Formula & System & Functional & Remark & Result \\
\hline
hydroxylated α-cristobalite SiO$_2$(101) surface with a single-silanol density of 4.9 OH/nm² & etch step (*O)2Si(OH)2 + H2O(g) + H2O(g) → (*O)Si(OH)3 + *OH + H2O(g) (H2O breaking the Si-O back bond, with a second H2O as the proton's relay; once the site has reacted with 1 H2O), simulation cell with a 1.63 nm² cross-section parallel to the surface & ωB97M-V//r2SCAN+rVV10 & not checked against measurements & co-adsorption energy of both molecules before reaction (negative if bound) -1.27 eV; reaction energy (from the separated reactants to the separated products) -0.13 eV; reaction energy (from the separated reactants to the separated products, at the best site found) -0.22 eV; reaction energy (from the separated reactants to the adsorbed products, before desorption) -0.73 eV; desorption energy of the gaseous product 0.60 eV \\
β-Si$_3$N$_4$(0001) surface with 6.0 NH$_2$ groups and 6.0 NH groups per nm² & etch step (*N)2(*NH)Si(OCH3) + HF(g) + H2O(g) → (*N)2SiF(OCH3)···*NH2 + H2O(g) (HF adding across the Si-N back bond (to *NH), with H2O as the proton's relay), computational cell spanning 1.50 nm² in the surface plane & rev-vdW-DF2//r2SCAN+rVV10 & not checked against measurements & co-adsorption energy of both molecules before reaction (negative if bound) -1.22 eV; reaction energy (from the separated reactants to the separated products) 0.25 eV; reaction energy (from the separated reactants to the adsorbed products, before desorption) -0.22 eV; desorption energy of the gaseous product 0.48 eV \\
Ge(100)-(2×1):H,SH in which every dimer carries one SH and one H and every SH sits on the same side of the row & etch step (*Ge)2(*GeH)Ge(SH) + HF(g) + HF(g) → (*Ge)2(*GeH)GeF + HF(g) + H2S(g) (HF replacing SH, with a second HF as the proton's relay), at a site where one Ge atom starts bonded to S at 2.26, Ge at 2.45, Ge at 2.46, Ge at 2.50 Å, 1.28 nm² cell & r2SCAN+rVV10 & not checked against measurements & co-adsorption energy of both molecules before reaction (negative if bound) -0.91 eV; reaction energy (from the separated reactants to the separated products) 0.12 eV; reaction energy (from the separated reactants to the adsorbed products, before desorption) -0.63 eV; desorption energy of both gaseous products 0.76 eV \\
H-terminated Si(111) (one H per surface Si atom) & etch step (*Si)GeHF2 + HF(g) + H2O(g) → *SiH + GeHF3(g) + H2O(g) (HF breaking the last Ge-Si back bond, with H2O as the proton's relay), computational cell spanning 1.15 nm² in the surface plane & r2SCAN+rVV10 & not checked against measurements & co-adsorption energy of both molecules before reaction (negative if bound) -0.99 eV; reaction energy (from the separated reactants to the separated products) -0.07 eV; reaction energy (from the separated reactants to the adsorbed products, before desorption) -0.50 eV; desorption energy of both gaseous products 0.43 eV \\
(OH + H)/Si$_{0.5}$Ge$_{0.5}$(100) (one Si–OH and one Ge–H per dimer, alternate sides of the row) & etch step (*Ge)(*GeH)(*Si)Si(OH) + HF(g) + HF(g) → (*Ge)(*Si)SiF(OH) + *GeH2 + HF(g) (HF breaking the Si-Ge dimer bond, with a second HF as the proton's relay), initial d(Si–O) = 1.66 Å, d(Si–Si) = 2.36 Å, d(Si–Ge) = 2.40 and 2.46 Å at the reacting Si, 2.46 Å bond cleaved, 1.22 nm² supercell & r2SCAN+rVV10 & not checked against measurements; one random arrangement of the alloy & co-adsorption energy of both molecules before reaction (negative if bound) -1.23 eV; reaction energy (from the separated reactants to the separated products) -1.47 eV; reaction energy (from the separated reactants to the separated products, at the best site found) -1.55 eV; reaction energy (from the separated reactants to the adsorbed products, before desorption) -1.98 eV; desorption energy of the gaseous product 0.52 eV \\
4H-SiC(0001), with one H on each top Si atom & etch step (*C)3SiH + HF(g) + HF(g) → (*C)3SiF + HF(g) + H2(g) (HF replacing H, with a second HF as the proton's relay), 0.98 nm² cell & HSE06-D3(BJ)//r2SCAN+rVV10 with a CCSD(T) cluster correction & not checked against measurements; on the hexagonally stacked one of this polytype's two terraces & co-adsorption energy of both molecules before reaction (negative if bound) -0.37 eV; reaction energy (from the separated reactants to the separated products) -1.28 eV; reaction energy (from the separated reactants to the adsorbed products, before desorption) -1.54 eV; desorption energy of both gaseous products 0.26 eV \\
aminated monoclinic HfO$_2$(001) surface carrying 3.8 μ-NH$_2$ and 3.8 μ-OH groups per nm² & etch step *Hf + *OH + HF(g) + H2O(g) → *Hf-F + H2O(g) + H2O(g) (HF turning OH into H2O, with H2O as the proton's relay), simulation cell with a 1.06 nm² cross-section parallel to the surface & rev-vdW-DF2//r2SCAN+rVV10 & not checked against measurements; the surface is metastable, as it has a lower form & co-adsorption energy of both molecules before reaction (negative if bound) -1.03 eV \\
fluorinated rutile TiO2(110), with 5.2 terminal F and 5.2 bridging F per nm² & etch step *TiF2 + *O + HF(g) + HF(g) → *TiF2-F + *O-H + HF(g) (HF splitting its H-F bond over TiF2 and O, with a second HF as the proton's relay), at a site where one Ti atom starts bonded to O at 1.86, O at 1.90, O at 1.90, O at 2.02, F at 1.97, F at 1.97 Å, 1.15 nm² cell & HSE06-D3(BJ)//r2SCAN+rVV10 & not checked against measurements; sensitive to the slab's thickness; the surface is metastable, as it has a lower form & co-adsorption energy of both molecules before reaction (negative if bound) -0.58 eV; reaction energy (from the separated reactants to the separated products) 0.63 eV; reaction energy (from the separated reactants to the adsorbed products, before desorption) 0.33 eV \\